Calculated properties

DFT-PBEsol run on AgAu₂Zn [Fm3̄m, No. 225], at 16 GPa finished: DOS within ~0.2 eV of E_F = 0.253 states/eV per atom, avg. Fermi velocity v_F = 14.21 10⁵ m/s
r2SCAN+SOC run on Ag₃AuLa₂Si₄ [C222, No. 21], at 3 GPa finished: DOS within ~0.2 eV of E_F = 0.234 states/eV per atom
DFT (r2SCAN) run on Al₂AuTi [P4/mmm, No. 123] finished: DOS within ~0.2 eV of E_F = 0.434 states/eV per atom, avg. Fermi velocity v_F = 5.288 10⁵ m/s
DFT (r2SCAN) run on Al₃Pt₄Ti [I4/mmm, No. 139], with the lattice vectors of TiRu₄Al₃ finished: DOS within ~0.2 eV of E_F = 0.396 states/eV per atom
hybrid DFT (HSE06) run on ScZn₅ [F4̄3m, No. 216], with the lattice vectors of ScCu₅ finished: DOS within ~0.2 eV of E_F = 0.301 states/eV per atom
rVV10 run on S₅SeV₃ [P3m1, No. 156] finished: DOS within ~0.2 eV of E_F = 0.466 states/eV per atom, near-E_F spin polarization = -62.88 %, maximum local spin moment = 0.803 Bohr magnetons
hybrid DFT (HSE06) run on AsLi₂S₄Zn [I4̄2m, No. 121] finished: DOS within ~0.2 eV of E_F = 0.346 states/eV per atom
TPSS run on AlCo₃Zr₂ [R3̄m, No. 166] finished: DOS within ~0.2 eV of E_F = 0.843 states/eV per atom
N12 run on GaNiSn [F4̄3m, No. 216] finished: DOS within ~0.2 eV of E_F = 0.354 states/eV per atom, avg. Fermi velocity v_F = 9.445 10⁵ m/s
DFT (r2SCAN) run on Ag₂Al₃Cu₂Pt [Cmm2, No. 35], with the lattice vectors of Ir₂PtCu₂Al₃ finished: DOS within ~0.2 eV of E_F = 0.261 states/eV per atom
WC run on Hf₂Sb₃Sn [P4̄m2, No. 115], +2.25% biaxial strain in (100), no Poisson relaxation finished: DOS within ~0.2 eV of E_F = 0.405 states/eV per atom
HISS run on Hf2WAg [P4/mmm] finished: DOS within ~0.2 eV of E_F = 0.594 states/eV per atom, avg. Fermi velocity v_F = 4.886 10⁵ m/s
DFT (LDA) run on C₃Ta₂TiV₃ [P3m1, No. 156] finished: DOS within ~0.2 eV of E_F = 0.660 states/eV per atom
DFT-PBEsol run on L12 NbRu₃ [Pm3̄m, No. 221] finished: DOS within ~0.2 eV of E_F = 1.091 states/eV per atom, avg. Fermi velocity v_F = 4.979 10⁵ m/s
r2SCAN+D3(BJ)+SOC run on IrLu [P6₃/mmc, No. 194] finished: DOS within ~0.2 eV of E_F = 0.723 states/eV per atom, avg. Fermi velocity v_F = 4.178 10⁵ m/s
DFT-PBEsol run on Au₂BaSc [P4/mmm, No. 123] finished: DOS within ~0.2 eV of E_F = 0.841 states/eV per atom, avg. Fermi velocity v_F = 4.159 10⁵ m/s, polarization-averaged intraband plasma energy = 4.412 eV, Drude plasma frequency for light polarized in the basal plane = 4.399 eV, Drude plasma frequency for light polarized along c = 4.437 eV, product of resistivity and electron mean free path, averaged over directions = 11.58 10⁻¹⁶ Ω m²